DFT results

compound; space group; theory; result
SbI₃Br₂Cl₆; #2; rev-vdW-DF2; "crystal density 3.68 g/cc; ΔE vs. competing phases 18 meV atom⁻¹"
Pd6TlBi11; Cm; DFT (r2SCAN); "crystal density 11.31 g/cc; ΔE vs. competing phases 24 meV atom⁻¹; energy of cohesion 3.07 eV/atom; total DOS at the Fermi energy 0.43 per eV per atom"
SrPb₆Cu₂Se₂S₆; #1; DFT (r2SCAN); "crystal density 6.92 g/cc; ΔE vs. competing phases 47 meV atom⁻¹; energy of cohesion 3.65 eV/atom"
Pd13Be11Ga2; Immm; DFT (r2SCAN); "crystal density 8.81 g/cc; ΔE vs. competing phases 30 meV atom⁻¹; energy of cohesion 4.43 eV/atom; total DOS at the Fermi energy 0.27 per eV per atom"
Pt₂TlIn; #59; DFT (r2SCAN); "crystal density 13.97 g/cc; ΔE vs. competing phases 1 meV atom⁻¹; energy of cohesion 4.37 eV/atom; total DOS at the Fermi energy 0.33 per eV per atom"
Zr4VMo12SbO48; P3; r2SCAN+rVV10; "crystal density 4.17 g/cc; ΔE vs. competing phases 57 meV atom⁻¹; energy of cohesion 6.00 eV/atom"
Ra₅Hg₄As₂; #164; r2SCAN+D4; "crystal density 7.36 g/cc; ΔE vs. competing phases 63 meV atom⁻¹; total DOS at the Fermi energy 0.42 per eV per atom"
Mg₇TeI₁₂; #148; r2SCAN+rVV10; "crystal density 4.52 g/cc; ΔE vs. competing phases 47 meV atom⁻¹; energy of cohesion 2.79 eV/atom"
Ni4TiGe3O12; R-3; DFT (r2SCAN); "crystal density 5.93 g/cc; ΔE vs. competing phases 42 meV atom⁻¹; energy of cohesion 5.23 eV/atom"
Li12Ag12Cu10Te3I32; P2; r2SCAN+rVV10; "crystal density 4.76 g/cc; ΔE vs. competing phases 78 meV atom⁻¹; energy of cohesion 2.76 eV/atom; total DOS at the Fermi energy 0.17 per eV per atom"
Ca₇H₁₂F₂; #12; DFT (r2SCAN); "crystal density 1.97 g/cc; ΔE vs. competing phases 23 meV atom⁻¹; energy of cohesion 3.27 eV/atom"
BiTcO₅; #2; r2SCAN+rVV10; "crystal density 5.38 g/cc; ΔE vs. competing phases -10 meV atom⁻¹; energy of cohesion 4.80 eV/atom"